r2SCAN+rVV10 predicts that Mg3ZnS3Te (R3m) has a formation energy of -1.3 eV per atom.
PET-MAD-S 1.6 (machine-learned potential) predicts that V4ReCu3As4 (vanadium rhenium copper arsenide) (I4mm) has a formation energy of -0.3 eV per atom.
OFR2 predicts that Y3Si (yttrium silicide) (Pm-3m) has a formation energy of -0.2 eV per atom.
r²SCAN predicts that Ta2ZrTiN4 (tantalum zirconium titanium nitride) (P3m1) has a formation energy of -1.5 eV per atom.
LDA gives SrMg2La (P4/mmm) a formation energy of -0.1 eV per atom.
r²SCAN predicts that SrLuAgSe3 (strontium lutetium silver selenide) (Cmcm) has a formation energy of -1.7 eV per atom.
HSE06 predicts that In3BN4 (P-43m) has a formation energy of 0.1 eV per atom.
SCAN+rVV10 predicts that La3Y3Al2C2 (lanthanum yttrium aluminum carbide) (Fmmm) (remark: doubtful: it includes the strain energy of another functional's geometry) has a formation energy of -0.4 eV per atom.
r²SCAN gives the Hf-Ti-Ni compound Hf2TiNi (P4mm) a formation energy of -0.2 eV per atom.
LDA predicts that the Sc-Ag-Cu compound Sc2AgCu (Cmcm) has a formation energy of -0.3 eV per atom.
r2SCAN+rVV10 gives As4O7 (P-1) (remark: doubtful: it includes the strain energy of another functional's geometry) a formation energy of -1.3 eV per atom.
PET-OMat-S+D3(BJ) (machine-learned potential) predicts that CdGaAsSe (R3m) has a formation energy of -0.4 eV per atom.
TM predicts that InGaPSb (P21/m) (remark: doubtful: it includes the strain energy of another functional's geometry) has a formation energy of 0.0 eV per atom.
LDA predicts that Ga2Al2As3Sb (R3m) has a formation energy of -0.3 eV per atom.
rev-vdW-DF2 gives Na2AgSb (Cmcm) (remark: doubtful: it includes the strain energy of another functional's geometry) a formation energy of -0.3 eV per atom.
MACE-MPA-0 (machine-learned potential) predicts that BeZnPbSiAs4 (I-4) has a formation energy of -0.1 eV per atom.